DFT results

compound  space group  system  functional  remark  result
Pb3STe2  I4/mmm  ε_[001] = -1.2%, uniaxial  PET-MAD-S 1.6 (machine-learned potential)  -  E_strained − E_unstrained 1.676 meV/atom; uniaxial stress σ (positive in tension) -1.391 GPa
Ba3ZrHf2O9 (barium zirconium hafnium oxide)  P4/mmm  ε_[001] = -3%, uniaxial  LDA  -  E_strained − E_unstrained 15.15 meV/atom; uniaxial stress σ (positive in tension) -11.77 GPa
WTiSi2 (tungsten titanium silicide)  Pm  ε_[100] = +1.6%, uniaxial  PET-MAD-S 1.6 (machine-learned potential)  doubtful: it relaxed to a cell whose proportions differ from the given one's by over 8%  E_strained − E_unstrained 3.467 meV/atom; uniaxial stress σ (positive in tension) 4.715 GPa
ordered Mg0.5Zn0.5O  R3m  (0001) biaxial strain, ε = -4.5%  PET-MAD-S 1.6+D3(BJ) (machine-learned potential)  -  E_strained − E_unstrained 40.35 meV/atom; mean biaxial stress (tension positive) -12.84 GPa